DFT results

Σ3 (110)/(114)[1-10] asymmetric tilt grain boundary in fcc Au; RPBE (remark: not checked against measurements); work of separation 1.09 J/m²
MoO2F2_ads on molybdenum (110); rev-vdW-DF2; zero-point energy change on adsorption 0 eV; net Bader charge on the adsorbate -1.96 e; work function change on adsorption (one adsorbate per 1.12 nm²) 0.65 eV; highest harmonic wavenumber of the adsorbate 614 cm-1
one Ta atom on free-standing monolayer 1H-MoSe2 with a vacancy of one Mo and all its six Se neighbours, where it lands; r2SCAN+rVV10 (remark: this method missed its lab check); distance from the sheet's mid-plane 0.61 Å
Dy2O3 (space group Ia-3), W on Dy's site, on the 8a site with 6 O neighbours at a mean 2.28 Å; hybrid DFT (HSE06); zero phonon line (electron capture at charge +3) 2.76 eV; relaxation energy (electron capture at charge +3) 1.07 eV; mean phonon energy (electron capture at charge +3) 82 meV; lower bound on the Huang Rhys factor (electron capture at charge +3) 13.1; classical barrier to nonradiative capture (electron capture at charge +3) 0.66 eV; emission peak if radiative (electron capture at charge +3) 1.69 eV
β-Si3N4(0001) surface terminated with 6.0 NH2 and 6.0 NH per nm², band of the antisymmetric N-H stretch of NH2 bonded to Hf (one mode per cell) at the reacting site after the step N-HfCl3* + NH3 → N-HfCl2(NH2)* + HCl (earlier: HfCl4 binds at N-H and loses Cl as HCl), 1.5 nm² surface cell; DFT (PBEsol) (remark: the product may have lower forms); mean length of the stretching bonds 1.028 Å
a-SiO2 slab with 4.1 surface OH per nm², reaction C2H3O2* + NH3 → AcOH + NH2* at a full inhibitor layer of acetic acid (bound by AcOH + OH* → C2H3O2* + H2O; 3.4 per nm²), at a gas pressure of 10 Pa, in a 1.45 nm² simulation cell; transition-state theory on ωB97M-V//r2SCAN+rVV10 (remark: r2SCAN+rVV10 missed its lab check on layers' densities and losses; a higher saddle may lie on the way; one patch of a glass that a learned potential made; the slab has a lower form); Arrhenius activation energy of the reaction from the adsorbed state (250 °C) 0.79 eV; log10 of the rate constant of the reaction from the adsorbed state in s⁻¹ (250 °C) 3.4; log10 of the reverse rate constant in s⁻¹ (250 °C) 7.0; log10 of the reaction probability per collision (250 °C) -8.5
monoclinic HfO2 (space group P2_1/c), Mo interstitial, total magnetic moment 1 μB for q = +5 and 2 μB for q = +4; DFT (r2SCAN) (remark: the spin is unsure; an unsure charge correction; such energies were too low in their lab check); vertical emission energy if radiative (electron capture at charge +5) 2.99 eV
an isolated pair of neutral Co and Bi atoms, lowest electronic state found, head-on collision, by centre-of-mass energy; scalar-relativistic Hartree-Fock (remark: not checked against measurements; lacks spin-orbit coupling, which matters here); distance of closest approach (at 3 eV) 2.098 Å; distance of closest approach (at 10 eV) 1.764 Å; distance of closest approach (at 30 eV) 1.470 Å; distance of closest approach (at 100 eV) 1.168 Å; distance of closest approach (at 300 eV) 0.910 Å
otherwise H-covered Si(001)-2×1, band of the bend of GeH bonded to Ge and two Si (2 modes per cell) at the reacting site after the step NH3(g) → NH2* + H* (at the two atoms of one dimer (bare Ge and bare Ge)), 2.4 nm² cell; DFT (PBEsol) (remark: not checked against measurements; the product may have lower forms); infrared intensity (per cell, field normal to the surface) 15 km/mol
a-Al2O3 slab with 7.2 surface OH per nm², dicarbonyl(methylcyclopentadienyl)(nitrosyl)molybdenum adsorbed on a full inhibitor layer of aniline (bound by aniline + OH* → C6H6N* + H2O; 4.5 per nm²), surface cell area 1.11 nm²; transition-state theory on ωB97M-V//r2SCAN+rVV10 (remark: not checked against measurements; one patch of a glass that a learned potential made; the slab has a lower form; with estimated vibrations); log10 of the rate constant of molecular desorption in s⁻¹ (150 °C) 11.2; log10 of the rate constant of molecular desorption in s⁻¹ (250 °C) 12.5
S on the Ni site at the (110) twin boundary in MnP-type NiSi, 2.94 at/nm² of solute; r2SCAN + Landauer transport (remark: this method missed its lab check on pure metals' clean boundaries; may not be converged); specific resistance added to the clean boundary's 0.71 fΩ m²; specific resistance 1.88 fΩ m²; mean electron reflection probability 53.3 %; Landauer conductance per area 0.2829 ×10¹⁵ S/m²
gas-phase dissociative ionization e⁻ + InH2(NHMe) → InH(NHMe)⁺ + H + 2 e⁻; r2SCAN-D4//ωB97X-D3(BJ) (remark: not checked against measurements); thermochemical threshold energy at 0 K 9.57 eV
clean TiN(100), (2,4-dimethylpentadienyl)(ethylcyclopentadienyl)ruthenium adsorbed on a full inhibitor layer of bis(dimethylamino)dimethylsilane (bound by SiMe2(NMe2)2 → SiC4H12N* + C2H6N*; 1.1 per nm²), at a gas pressure of 10 Pa, in a 1.78 nm² simulation cell; transition-state theory on rev-vdW-DF2//r2SCAN+rVV10 (remark: not checked against measurements; its electronic state is in doubt; with estimated vibrations); log10 of the equilibrium fractional coverage by the intact molecule, ignoring reactions (250 °C) -10.0
wurtzite GaN co-doped with Zn (8.33% of cation sites) and Nb (4.17% of cation sites), zero stress, single Ga42Zn4Nb2N48 SQS, homogeneous polarization switching via the nonpolar h-BN-like phase; DFT (LDA) (remark: the same calculation in r2SCAN+rVV10 missed its lab check; real films switch at far lower fields); intrinsic coercive field from the path's steepest slope (forward) 33.4 MV/cm; intrinsic coercive field from the path's steepest slope (backward) 34.3 MV/cm
tetragonal HfO2 (P42/nmc) whose cation sites are 6.25% Gd and 6.25% Sc and whose O sites are 3.12% vacant for charge compensation, stress-free, Hf28Gd2Sc2O62 SQS supercell, one configuration; r2SCAN+rVV10 (remark: the tetragonal cell is distorted, and is tetragonal only on average); volume per cation site 33.30 Å³
gas-phase dissociation AlMe3(CO) → AlMe3 + CO; B2GP-PLYP-D3(BJ)//ωB97X-D3(BJ) (remark: not checked against measurements); bond dissociation energy at 0 K 0.29 eV
amorphous In-Zn-O with In:Zn = 5:1, In atom (bonded to 6 O; to 5 O without the defect; 3.95 Å from the defect) at an O vacancy holding one H (charge +1; as H on metal; the missing O was bonded to 4 In; nearest metals In at 2.2 Å, In at 2.3 Å, In at 2.5 Å, In at 2.7 Å and Zn at 2.9 Å); DFT (r2SCAN) (remark: such values missed their lab check, which had only other elements; a learned potential made the glass); quadrupole coupling C_Q of ¹¹⁵In 252 MHz; field-gradient asymmetry η 0.20
amorphous InGaZnO4 of low density (5.24 g/cm³), In atom (with a share of the trapped electrons; neighbours O at 2.08, 2.20, 2.25 and 2.32 Å; nearest metal In at 2.74 Å; 4.47 Å from the defect) at interstitial H (charge -1; as a hydroxyl; nearest metals Zn at 2.5 Å, In at 2.7 Å, In at 2.7 Å, Zn at 3.1 Å and In at 3.3 Å); DFT (r2SCAN) (remark: such values missed their lab check, which had only other elements; a learned potential made the glass; it may ionize in a larger cell; metals trap two of the electrons, and in HSE06 such forms are almost never as stable as charge +1; includes a lasting rearrangement of the glass); quadrupole coupling C_Q of ¹¹⁵In -359 MHz; field-gradient asymmetry η 0.64
gas-phase dissociative electron attachment e⁻ + WOCl4(SMe2) → WOCl4⁻ + Me2S; r2SCAN-D4//ωB97X-D3(BJ) (remark: not checked against measurements); thermochemical threshold energy at 0 K -2.68 eV
amorphous In-Ga-Zn oxide (In:Ga:Zn = 2:1:1), O atom (bonded to 3 In and 1 Ga; 3.10 Å from the defect) at an O vacancy holding two H (charge +2; as one H on metal and a hydroxyl; the missing O was bonded to 3 In; nearest metals In at 1.9 Å, In at 2.1 Å, In at 2.3 Å, In at 3.1 Å and Ga at 3.3 Å); DFT (r2SCAN) (remark: not checked against measurements; a learned potential made the glass; without the cell's charged background, about 0.2 eV higher per unit of positive charge; with the core hole its sign may differ); initial-state O 1s binding-energy shift (relative to its element's mean in the defect-free film) 0.24 eV; initial-state O 1s binding-energy shift (relative to the same atom without the defect) 0.04 eV
W2N (space group I41/amd), Ta on W's site; PBEsol on r2SCAN geometries (remark: not checked against measurements; the host's order may not be its lowest); solution energy (against bulk Ta and bulk W) -1.43 eV
Rh (space group Fm-3m), interstitial P, most stable site, P next to 6 Rh; DFT (r2SCAN); Bader charge of P 0.55 e; Bader volume of P 8.8 Å³
FE-phase ZrO2 (Pca21) with [La] = 6.25% of cation sites, compensating [V_O] = 1.56% of O sites and the dopants filling consecutive cation c-planes one by one, stress-free conditions, Zr30La2O63 computational cell, 32 formula units reversing polarization by the lowest-barrier unconstrained path located; DFT (LDA) (remark: not checked against measurements); switching barrier 19.1 meV per formula unit
amorphous In-Ga oxide (In:Ga = 3:1), Ga atom (bonded to 4 O; 3.99 Å from the defect) at interstitial H (charge -1; as H on metal; nearest metals In at 1.8 Å, In at 2.1 Å, In at 3.1 Å, In at 3.5 Å and In at 3.7 Å); HSE06 on r2SCAN geometries (remark: such values missed their lab check; a learned potential made the glass; usually not the lowest form at this charge); quadrupole coupling C_Q of ⁷¹Ga 18.2 MHz
SiO2 on 4H-SiC(1-100), O atom (bonded to 1 H at 1.04 Å, 1 C at 1.53 Å and 1 Si at 1.79 Å; bonded to the added H; 0.3 Å into the amorphous SiO2 from the interface) at interstitial H (charge +1; 0.5 Å into the amorphous SiO2 from the interface) in a stack; HSE06 ΔSCF (remark: atoms' shifts narrowly missed their lab check; one small model of the interface); core-level O 1s binding-energy shift (relative to the same atom without the defect) 3.00 eV
3C-SiC (space group F-43m), Rh on Si's site, charge +1, no free-carrier scattering, 1e20 defects/cm³; HSE06 (partly with r2SCAN force constants) + T-matrix and Boltzmann transport (remark: the same calculation in r2SCAN missed its lab check on dopants that give free carriers; the defect's scattering is probably a little low; from a small supercell, whose images affect the defect strongly); mean phonon-defect scattering rate (2 THz) 0.73 ns⁻¹; mean phonon-defect scattering rate (3 THz) 7.5 ns⁻¹; mean phonon-defect scattering rate (4 THz) 130 ns⁻¹; mean phonon-defect scattering rate (6 THz) 110 ns⁻¹; mean phonon-defect scattering rate (8 THz) 71 ns⁻¹; mean phonon-defect scattering rate (12 THz) 76 ns⁻¹
gas-phase dissociative electron attachment e⁻ + GeMe3(Me-amd) → GeMe3 + Me-amd⁻, Me-amd: N,N'-dimethylacetamidinato; B2GP-PLYP-D3(BJ)//ωB97X-D3(BJ) (remark: not checked against measurements); thermochemical threshold energy at 0 K 1.77 eV
H at an interstitial site near the interface between HfO2/SiO2 and strained Si0.75Ge0.25(001) (in-plane lattice parameter of Si), 0.7 Å into the amorphous SiO2 from interface 4, the lower (001) face of Si0.75Ge0.25 against SiO2, bonded to 1 O at charge +1, bonded to 1 Si at charge -1; HISS (remark: one site in one model; one charge is only metastable; the defect moves or rebonds away from this site; not converged with the cell's size; its depth differs with its charge; the same calculation in HSE06 missed its lab check); transition level above valence band of Si0.75Ge0.25 (0/-1) -0.79 eV
the gas-phase dissociative ionization e⁻ + ZnMe2(NMe3) → ZnMe2⁺ + NMe3 + 2 e⁻; ωB97M-V//ωB97X-D3(BJ) (remark: not checked against measurements); thermochemical threshold energy at 0 K 9.43 eV
ordered Sc0.125Al0.875N (space group Cm), C substitutional on Sc, alloy with ordered site occupancies; DFT (r2SCAN); distance from the C atom to its nearest neighbour, N (charge +1) 1.57 Å; displacement of the C atom from the lattice site (charge +1) 0.06 Å; distance from the C atom to its nearest neighbour, N (charge 0) 1.48 Å; displacement of the C atom from the lattice site (charge 0) 0.63 Å; distance from the C atom to its nearest neighbour, N (charge -1) 1.57 Å; displacement of the C atom from the lattice site (charge -1) 0.99 Å
the gas-phase ligand exchange Al(CH3CH(CH3)O)(CH3)2 + SiH3N(CH3)2 → Al(CH3CH(CH3)O)(N(CH3)2)(CH3) + SiH3CH3; transition-state theory with Eckart tunneling on ωB97M-V//ωB97X-D3(BJ) (remark: not checked against measurements); log10 of the reaction probability per collision (100 °C, high-pressure limit) -10.5; log10 of the reaction probability per collision (200 °C, high-pressure limit) -10.1; log10 of the reaction probability per collision (300 °C, high-pressure limit) -9.7; log10 of the reaction probability per collision (400 °C, high-pressure limit) -9.5
β-Ga2O3(010) prehydroxylated to 5.8 terminal and 5.8 bridging OH per nm² and then modified by exchanging 2.9 OH per nm² for Br, 1.37 nm² supercell; r2SCAN+rVV10; shift of the vacuum level from the unmodified surface (against the potential deep in the slab) 0.91 eV